- Hg4SnSe2Te3 (Cm): DFT-PBEsol avg. NN distance at the Hg site (6 neighbors) 3.117 Å
- HgPb5Se6 (C2/m): hybrid DFT (HSE06) avg. NN distance at the Hg site (6 neighbors) 2.941 Å